Calculated properties

We ran rev-vdW-DF2//r2SCAN+rVV10 on initially bare α-quartz SiO2(0001), closed by siloxane bridges, after adsorbing 7.0 HCl per nm² (1.44 nm² cell) (remark: a rebuilt layer, which a real surface needn't reach) and found that its change in vacuum level on surface modification, aligned to the potential in the slab interior is -0.45 eV. We ran LAK on r2SCAN geometries on Si3Ge (P-4m2) with N on 1.04% of the Si sites (3.8×10²⁰ cm⁻³) (ordered alloy, periodic array of neutral dopants, site beside 4 Si, at the undoped r2SCAN lattice, site symmetry m, no spin-orbit coupling) (remark: not checked against measurements; another form is close in energy, and other methods may prefer it) and found that its valence-band shift ΔE_v relative to the undoped crystal, aligned at the host cores is -0.008 eV, its unfolded spectral weight of the valence band maximum is 94 %, its percentage contribution of nitrogen to the valence band maximum (VBM) is 1.0 %, its valence-band-edge spin splitting ΔE_v (minority − majority) is -0.010 eV, its CBM shift upon doping, with host-core alignment is 0.003 eV and its remaining spectral weight at the bottom of the conduction band is 97 %. When the Ti-H pair (Ti(Al)–Hᵢ) in wurtzite aluminium nitride [P6₃mc] (overall spin moment 0 μB when the defect charge is +2, 1 μB when it is +1, metastable arrangement when it is +1) is calculated with HISS + one-dimensional multiphonon theory with HSE06 coupling (remark: one charge is never the lowest (negative U); the pair isn't bound at some charges; other routes probably dominate; depends on where the coupling is taken; such values missed their lab check badly, and real capture can be far faster), the direct multiphonon-emission cross section for conduction-band electron capture at 300 K, q = +2 is 7.2e-23 cm². We ran HSE06 ΔSCF on an O atom (bonded to 3 Hf at 2.04 to 2.16 Å; 6.0 Å into the amorphous HfO2 from the interface) in a stack of bilayer of a-HfO₂ on top of a-In₃GaZn₂O₈ (remark: atoms' shifts narrowly missed their lab check; one small model of the interface) and found that its O 1s XPS peak shift towards higher binding energy from the average position inside the amorphous HfO₂ is -0.37 eV. We ran DFT (r2SCAN) on an In atom (bonded to 6 O at 2.13 to 2.45 Å) in a-In₂O₃ (quenched structure 7, no defects) (remark: such values missed their lab check, which had only other elements; a learned potential made the glass) and found that its nuclear quadrupole interaction constant C_Q(¹¹⁵In) is -167 MHz and its electric field gradient asymmetry parameter is 0.56. When the etch step (*Si)Ge(OH)3 + H2O(g) + H2O(g) → *SiH + Ge(OH)4(g) + H2O(g) (H2O breaking the last Ge-Si back bond, with a second H2O as the proton's relay; once the site has reacted with 2 H2O) on (2×1) Si₀.₅Ge₀.₅(100) with one hydrogen atom chemisorbed on each atom of the surface dimers (initial d(Ge-O) = 1.78, 1.79, 1.80 Å and d(Ge-Si) = 2.39 Å at the reacting Ge, 2.39 Å bond broken, cell area 1.22 nm²) is calculated with RPBE//r2SCAN+rVV10 (remark: not checked against measurements; may include the relief of strain in an etched pit; one random arrangement of the alloy), the reaction energy from separated reactants to separated products is -0.51 eV, the reaction energy from separated reactants to adsorbed products is -0.42 eV and the total desorption energy of the two gaseous products is -0.09 eV. When an O atom (bonded to 1 In and 2 Ga at 1.82 to 2.25 Å) in amorphous oxide with a metal composition of In:Ga:Zn = 2:3:1 (quenched structure 3, no defects) is calculated with HSE06 on r2SCAN geometries (remark: such values missed their lab check; a learned potential made the glass), the C_Q (e²qQ/h) of ¹⁷O is 5.71 MHz. We ran hybrid DFT (HSE06) on As-site Si (Si(As)) in ordered In₀.₂₅Al₀.₇₅As [P4̄3m] (ordered alloy) (remark: not converged with the cell's size; not checked against measurements) and found that its charge-state transition level (−/0) referenced to the VBM is 0.31 eV and its charge-state transition level (−/0) under the CBM is 1.84 eV.